formula & space group & case & method & remark & result \\
\hline
ligand redistribution SiH$_{3}$OCH$_{3}$(g) + AlH$_{3}$(g) → SiH$_{4}$(g) + AlH$_{2}$(CH$_{3}$O)(g) & - & - & transition-state theory with Eckart tunneling on PW6B95-D3(BJ)//ωB97X-D3(BJ) & not checked against measurements; overstated, as the saddle lies below the reactants & common logarithm of the high-pressure limiting rate coefficient in cm³ molecule⁻¹ s⁻¹ at 100 °C -9.3; common logarithm of the high-pressure limiting rate coefficient in cm³ molecule⁻¹ s⁻¹ at 200 °C -9.3; common logarithm of the high-pressure limiting rate coefficient in cm³ molecule⁻¹ s⁻¹ at 300 °C -9.5; common logarithm of the high-pressure limiting rate coefficient in cm³ molecule⁻¹ s⁻¹ at 400 °C -9.9 \\
the gas-phase protolysis HfF4 + (CH3)2NNH2 → Hf(CH3N(CH3)NH)F3 + HF & - & - & ωB97X-D3(BJ) & - & R_Hf–F (reacting bond in reactant 1) 1.90 Å; first-reactant Mayer bond order for the Hf–F bond that undergoes reaction 0.98; Hirshfeld charge q_Hf in reactant 1 1.07 e; d(H–N) of the reacting bond in the second reactant 1.01 Å; MBO(H–N) for the reacting bond in the second reactant 0.99 \\
reaction MoH2(EtCp)2* → MoH(EtCp)2* + H* on Mo(110) precovered with 9.1 O per nm² & - & simulation cell of 1.75 nm² in the surface plane & harmonic transition-state theory on RPBE//rev-vdW-DF2 & may be too fast, as any rise to the separated fragments isn't counted & log10 γ (reaction probability per gas-phase collision with the surface, no blocking by the layer, 300 °C) -2.8 \\
one Se atom on free-standing graphene with a divacancy rebuilt as three pentagons and three heptagons & - & - & r²SCAN+rVV10 & r2SCAN+rVV10 missed the one such barrier measured; bonds of the sheet break open & energy of the membrane-crossing transition state relative to the separated atom and sheet 3.28 eV \\
CH$_{3}$N(CH$_{2}$)CH$_{2}$CH(CH$_{3}$)O(ads) → CH$_{3}$NCH$_{2}$CH(CH$_{3}$)O(ads) + CH$_{2}$(ads) on Al/Cu-terminated θ CuAl$_{2}$(101) & - & - & RPBE//rev-vdW-DF2 & not checked against measurements; the surface itself rearranges & reaction energy relative to isolated adsorbed species, without coadsorbate interactions -0.23 eV \\
α-cristobalite SiO$_{2}$ (101) with silanol number α$_{OH}$ = 4.9 nm⁻² (single silanols) & - & C atom (in C5H14OSbSeSi; bonded to 3 H and Si; one of 3 alike) of the adsorbed product of the step O-Sb(OEt)2* + Se(SiMe3)2 → O-Sb(OEt)(Se(SiMe3))* + SiMe3(OEt) (earlier: Sb(OEt)3 binds at O-H and loses OEt as EtOH), θ = 0.61 nm⁻² & r²SCAN ΔSCF on r²SCAN+rVV10 geometries & its lab check passed, but had no case like this; the product may have lower forms; less sure, as electrons probably drifted into a level that the hole pulls down & C 1s binding energy (referenced to the vacuum level of the adsorbate-free surface, calibrated to one measured line) 289.79 eV \\
In-Ga-Zn oxide (amorphous, 3:2:1 metal atomic ratio) & - & O atom (bonded to 3 In at 2.03 to 2.12 Å), quenched, defect-free, sample ID 6 & r²SCAN & such values missed their lab check; a learned potential made the glass; the sign means little, as η is near 1 & C_Q(¹⁷O) 4.93 MHz; asymmetry η$_{Q}$ of the quadrupole coupling tensor 0.98 \\
gallium zinc oxide (amorphous, 2 Ga per 1 Zn) & - & O atom (neighbours Ga at 1.80 Å (which has 4 O), Ga at 1.81 Å (4 O), Zn at 2.01 Å (4 O)), quenched, defect-free, sample ID 3, 1 eV broadening applied, energy calibrant: measured ZnO peak & r²SCAN with half a core hole & not checked against measurements; a learned potential made the glass & O K-edge XAS peak cross-section (1st of 3 peaks) 0.92 Mb; O K-edge XAS intensity at the top of peak 2 of 3 (as a cross section) 1.25 Mb; O K-edge XANES peak cross-section (peak 3 of 3) 0.54 Mb \\
H-terminated Ge(110) (one H per top Ge atom) with 6.6 H per nm² replaced by Cl & - & lateral cell area of 1.36 nm² & r²SCAN+rVV10 & - & mean Bader charge per added chlorine atom bonded to 1 Ge -0.52 e; mean bonded Cl-Ge interatomic distance, added Cl attached to 1 Ge 2.158 Å \\
a-Al$_{2}$O$_{3}$ on a-InGaZnO$_{4}$ & - & C on O's site with added H (charge +7; 4.6 Å into the amorphous InGaZnO4 from the interface; nearest its centre are O at 1.4 Å, C at 1.6 Å and H at 1.6 Å) in a stack & PBEsol on HSE06 geometries & atoms' shifts narrowly missed their lab check; one small model of the interface; includes a wider rearrangement of the stack; an unsure alignment; atoms move off their sites & defect-induced Ga 2p XPS binding energy shift in the initial-state approximation for the one atom of the lower-valued of 2 types located 3.7 Å from the center of the defect 0.40 eV; defect-induced initial-state Ga 2p binding-energy shift for one atom 3.7 Å from the defect center (higher-valued of 2 site types at that distance) 1.60 eV; defect-induced In 3d core-level binding-energy shift without final-state effects, for an individual atom 3.9 Å from the defect centre 0.65 eV; defect-induced Zn 2p core-level binding-energy shift without final-state effects, for an individual atom 4.0 Å from the defect centre 1.10 eV; defect-induced O 1s core-level binding-energy shift without final-state effects, for an individual atom 4.0 Å from the defect centre 0.43 eV \\
the reaction Si(CH3)2(OC(CF3)(CHC(CF3)(O)))* → Si(CH3)(OC(CF3)(CHC(CF3)(O)))* + CH3* on Cu(111) & - & - & rev-vdW-DF2 & not checked against measurements & reaction energy relative to isolated adsorbed species, without coadsorbate interactions 0.75 eV \\
bulk MnCl2 & R-3m & etch reaction MnCl2(s) + 2 NMe3(g) → MnCl2(NMe3)2(g) & r²SCAN+rVV10 & - & overall reaction energy per removed atom -0.04 eV \\
heavily doped Si (Fd-3m) with Mn substituting for 1.56% of the host atoms (7.7×10²⁰ cm⁻³) & - & regular array of uncharged dopant atoms, r2SCAN-optimized cell of the undoped host, site point group -43m, spin-orbit effects omitted & r²SCAN & not checked against measurements; the valence band edge is ill-defined & calculated average energy of the spin-majority Mn d gap state, referenced to the valence-band maximum 0.29 eV; calculated lower edge of the majority-spin in-gap Mn d band relative to the VBM 0.01 eV; calculated upper edge of the majority-spin Mn d in-gap level relative to the VBM 0.57 eV; filling of the majority-spin Mn d level in the gap 54 %; manganese share of the majority-spin Mn d band in the band gap 30 % \\
clean TiC(100) surface & - & ordered monolayer of the phosphonic acid C12H27O3P (R-PO(OH)2 → RPO3H* + ½ H2, R = dodecyl), 2-molecule cell, 4.29 molecules/nm² & rev-vdW-DF2 & not checked against measurements & per-molecule reaction energy ΔE$_{r}$ (from the uncoated surface and gaseous reactant, ΔE$_{r}$ < 0 favorable) -2.70 eV; SAM formation energy per area vs the unfunctionalized surface and gas-phase precursor (favorable when negative) -11.6 eV/nm²; work function of the unfunctionalized surface 4.71 eV \\
SiICH$_{3}$ adsorbed on the (131) surface of C54-phase TiSi$_{2}$ with mixed Si/Ti termination (lattice parameters a < b < c) & - & - & rev-vdW-DF2 & - & q$_{ads}$ (Bader) -0.33 e; work function change upon adsorption at one adsorbate per 1.11 nm² 0.00 eV; maximum harmonic vibrational wavenumber of the adsorbate 3029 cm^-1 \\
In-Ga-Zn oxide (amorphous, 1:4:1 metal atomic ratio) & - & mean spectrum of 8 random O atoms, quenched, defect-free, sample ID 6, 1 eV broadening applied, energy calibrant: measured ZnO peak & r²SCAN with a full core hole & not checked against measurements; a learned potential made the glass & O K-edge XANES peak cross-section (only peak) 0.98 Mb \\
HfO$_{2}$ & Pca2$_{1}$ & pair made of substitutional carbon on the oxygen site and substitutional carbon on the oxygen site, charge +4, at a 4-fold site of O, C1 symmetry, local vibrational mode: the 3rd highest of 4 & r²SCAN & its lab check passed, but had no case like this & harmonic wavenumber 951 cm^-1; wavenumber ν̃ in the harmonic approximation with both defect C atoms labelled with C-13 instead of C-12 935 cm^-1 \\
TiN(111) with a complete NH monolayer at the would-be N positions & - & O atom (in CO2; bonded to C; accepting 2 H bonds from N) of reacted CO2 (turned into CHNO2 (with NH from the slab, on Ti)), θ = 1.08 nm⁻² & RPBE ΔSCF on r²SCAN+rVV10 geometries & not checked against measurements; an idealized termination; other products may be lower & O 1s BE shift (after adding the work function of the surface without adsorbates, reference: O attached to C in CO$_{2}$ vapor) -8.06 eV \\
thermal ALD of MoSi2 on Mo/Si-terminated tetragonal MoSi2(110) from Mo(N(CH3)2)4, then Si2Cl6, then H2 & - & doses: 10 Pa for 2 s then 100 Pa for 10 s then 100 Pa for 10 s, with 5 s purges & a mean-field microkinetic model on r²SCAN+rVV10//rev-vdW-DF2 (worse than guessing on published processes) & this model missed its lab check; growth from the precursor alone may be false; the model has no sink for the precursor's carbon, so any that stays limits growth; some by-products' volatility is assumed; no growth of MoSi2, with solid Si3N4 favoured; that may be false, as this functional puts deposition too far uphill & net growth per cycle (GPC) of Mo at 100 °C 0.00 atoms/nm²; net growth per cycle (GPC) of Si at 100 °C 0.00 atoms/nm²; net growth per cycle (GPC) of Mo at 200 °C 0.020 atoms/nm²; net growth per cycle (GPC) of Si at 200 °C 0.041 atoms/nm² \\
reaction H$_{2}$O$_{2}$ + Al(OH)$_{2}$(NH$_{2}$)(H$_{2}$O) → Al(OH)$_{2}$(ONH$_{2}$)(H$_{2}$O) + H$_{2}$O in aqueous solution & - & solutes in molecular (undissociated) form, 1 M in pure water, implicit solvation only & PBE0-D3(BJ)/SMD//B3LYP-D4 & checked against only a few measurements & free-energy change ΔG from reactants to products at 25 °C -93.1 kJ/mol \\
RhCp(CO)2 adsorbed on Rh(100) & - & - & detailed balance with unit sticking on optB88-vdW//rev-vdW-DF2 & the same calculation in rev-vdW-DF2 missed its lab check on binding energies; an adsorbate's ring lies on the surface, and has nearly left its metal & log10 of the rate constant for desorption in s⁻¹ at 200 °C -23.8; log10 of the rate constant for desorption in s⁻¹ at 300 °C -16.4; log10 of the rate constant for desorption in s⁻¹ at 400 °C -11.2 \\
rutile SnO$_{2}$(110) hydroxylated to 4.7 terminal OH and 4.7 bridging OH per nm² & - & Sn atom (in C2H8NOSn; bonded to O and N, and to 3 O of the surface) of the adsorbed product of the step (O)2Sn(NMe2)2* + H2O → (O)2Sn(NMe2)(OH)* + HNMe2 (earlier: Sn(NMe2)4 binds at O-H and loses NMe2 as HNMe2, then the grafted group loses NMe2 as HNMe2 to another O-H), θ = 0.78 nm⁻² & HSE06 ΔSCF on r²SCAN+rVV10 geometries & its lab check passed, but had no case like this; one NMe2 had taken a further hydrogen beforehand, which the equation doesn't show; the product may have lower forms & Sn 3d5/2 CLS relative to the substrate component 0.43 eV \\
gallium zinc oxide (amorphous, 1 Ga per 2 Zn) & - & O atom (bonded to 1 Ga and 3 Zn; 3.93 Å from the defect) at interstitial H (charge -1; as H on metal; nearest metals Zn at 1.6 Å, Zn at 1.6 Å, Ga at 3.0 Å, Zn at 3.5 Å and Zn at 3.6 Å) & r²SCAN & not checked against measurements; a learned potential made the glass; usually not the lowest form at this charge; includes a lasting rearrangement of the glass; without the cell's charged background, about 0.2 eV higher per unit of positive charge; with the core hole its sign may differ & initial-state ΔBE(O 1s) vs. the O mean in the defect-free film 0.35 eV; defect-induced initial-state shift in the O 1s binding energy of the same atom 0.10 eV \\
diffusion of the pair of substitutional Cu and a vacancy on Ta sites along the (10-13) twin boundary in WC-type TaN & - & - & RPBE & not checked against measurements & migration barrier E$_{m}$, [1-210] direction 2.19 eV; migration barrier E$_{m}$, [30-3-2] direction 4.71 eV \\
MgZnO$_{2}$:Sb (space group Pmc2₁) with Sb substituting 12.5% of Zn, [Sb_Zn] = 2.6×10²¹ cm⁻³ & - & chemically ordered alloy, neutral supercell dopants, host r2SCAN lattice constants, m site symmetry, SOC neglected & r²SCAN & not checked against measurements; the host is distorted throughout the cell; another form is close in energy, and other methods may prefer it; one dopant per cell can't show mixed charge states & free carriers per dopant in the host bands 0.00 \\
H-terminated Si$_{0.5}$Ge$_{0.5}$(100)-(2×1) with one H per dimer atom & - & etch step (*Ge)(*Si)GeF2 + HF(g) → (*Ge)GeF3 + *SiH (HF breaking the Ge-Si back bond; once the site has reacted with 1 HF), reactive Ge, pre-reaction bond lengths F 1.75, F 1.77, Si 2.39, Ge 2.43 Å, 2.39 Å bond broken, 1.22 nm² supercell & transition-state theory on r²SCAN+rVV10 & this method missed its lab check on barriers; one random arrangement of the alloy & log10 of the forward rate per vacant site (s⁻¹) from the gas at a reactant partial pressure of 1 Torr and 25 °C -19.6; log10 of the forward rate per vacant site (s⁻¹) from the gas at a reactant partial pressure of 1 Torr and 250 °C -9.9; log10 of the forward rate per vacant site (s⁻¹) from the gas at a reactant partial pressure of 1 Torr and 600 °C -4.6; decadic logarithm of the barrier-crossing rate constant in s⁻¹ from the adsorbed state at 25 °C -16.9; decadic logarithm of the barrier-crossing rate constant in s⁻¹ from the adsorbed state at 250 °C -4.4; decadic logarithm of the barrier-crossing rate constant in s⁻¹ from the adsorbed state at 600 °C 2.3 \\
MoC & P-6m2 & cadmium diffusing by the vacancy mechanism, at a C lattice site with a paired C vacancy, rich limits bounded by the pure elements or by spontaneously forming vacancies, no competing compounds included & r²SCAN & this method missed its lab check; an upper bound; diffusion in real samples may be far faster & activation energy of diffusion with equilibrium vacancies, Mo-rich 3.63 eV; activation energy of diffusion with equilibrium vacancies, C-rich 4.06 eV \\
perovskite SrTiO$_{3}$/CaZrO$_{3}$ (111) superlattice & - & alternating 3 and 1 cation layers, stress-free, SG R3 (No. 146), pseudocubic a ≤ b ≤ c & r²SCAN+rVV10 & this method missed its lab check; the cell is polar, so this may be a frozen ferroelectric's response; omits the quantum motion that keeps real SrTiO3 non-polar & fractional soft-mode contribution to ε$_{ion}$ along c 0.29 \\
β-Ga$_{2}$O$_{3}$ & - & pair made of substitutional hafnium on the gallium site and substitutional nitrogen on the oxygen site, lowest-energy structure taken separately for each charge & HSE06 & the pair may not be bound; the supercell may bias an open shell's anisotropy; not checked against measurements & formation energy shift per percent of tensile biaxial (001) strain, q = +1, at E$_{F}$ = E$_{V}$ -209 meV/%; strain derivative of the defect formation energy under uniaxial tension along [100], charge state +1, Fermi level at the VBM -55 meV/% \\
dissociation of adsorbed SiH$_{3}$N(CH$_{3}$)$_{2}$ into adsorbed N(CH$_{3}$)$_{2}$ and SiH$_{3}$ on the Ni/Si-terminated NiSi(111) surface bearing 1.7 CH$_{2}$CHCH$_{2}$ per nm² & - & simulation cell of 1.16 nm² in the surface plane & harmonic transition-state theory on r²SCAN+rVV10//rev-vdW-DF2 & the same calculation in rev-vdW-DF2 missed its lab check on clean surfaces' barriers; may be too fast, as any rise to the separated fragments isn't counted & log10 γ (reaction probability per gas-phase collision with the surface, no blocking by the layer, 300 °C) 0.0 \\
corundum (Al$_{2}$O$_{3}$) & - & rhodium in an interstitial position, charge +1, spin 1, about S6 symmetry, nucleus: Al with 6 O at 1.83 to 2.06 Å, 2.84 Å from the atom with the most spin, mean of 6 alike & HSE06 & the isotropic part lacks core polarization & isotropic hyperfine parameter a for ²⁷Al -1.59 MHz; ²⁷Al dipolar hyperfine coupling b (A$_{∥}$ = a$_{iso}$ + 2b) 0.67 MHz \\
indium zinc oxide (amorphous, 1 In per 2 Zn) & - & O atom (bonded to 1 In and 3 Zn; 3.15 Å from the defect) at an O vacancy (charge 0; the missing O was bonded to 5 Zn; nearest metals Zn at 1.7 Å, Zn at 1.8 Å, Zn at 2.0 Å, Zn at 2.1 Å and Zn at 2.5 Å) & HSE06 on r²SCAN geometries & such values missed their lab check; a learned potential made the glass; it may ionize in a larger cell & C_Q(¹⁷O) 2.81 MHz \\